First-principles data

We ran DFT-r2SCAN on Ta5Si3B (space group No. 193) and found that its volume is 15 Å³ per atom.
When the calcium gallium sulfide Ca3Ga2S6 (space group No. 166) is calculated with DFT-r2SCAN, the electronic permittivity by r2SCAN is 5.06.
We ran r2SCAN+rVV10 on intermetallic Mg6PdIn3 (space group No. 11) and found that its volume is 21 Å³ per atom.
We ran DFT-r2SCAN on an interstitial phosphorus atom in niobium nitride Nb4N5 (space group No. 87) (remark: with one Nb atom pushed out of its site, with the framework broken) and found that its binding energy of one added P atom is -3.69 eV.
When LiCaAlF6 (space group P-31c) is calculated with DFT-r2SCAN, the density is 3.00 g/cm³, the energy above competing phases is -18 meV/atom and the cohesive energy is 5.26 eV/atom. As measured, LiCaAlF6 (P-31c) has a density of 2.95 g/cm³ (colquiriite, calculated from X-ray cell).
When interstitial Se in 3R-MoSe2 (space group R3m) is calculated with the study of a defect (r2SCAN+rVV10, against HSE06's band edges), the defect's formation energy in mid-gap, under the growth that favours it is 3.53 eV and the interstitial's formation energy in mid-gap, from its element is 3.53 eV.
When a (001) slab of MoGeAs (space group No. 12) is calculated with DFT-r2SCAN, the work function is 5.0 eV.
We ran PBE0 on Pb8Ge7WF48 (space group No. 2) and found that its computed least direct gap is 3.05 eV, its density is 5.20 g/cm³ and its energy above competing phases is 1 meV/atom.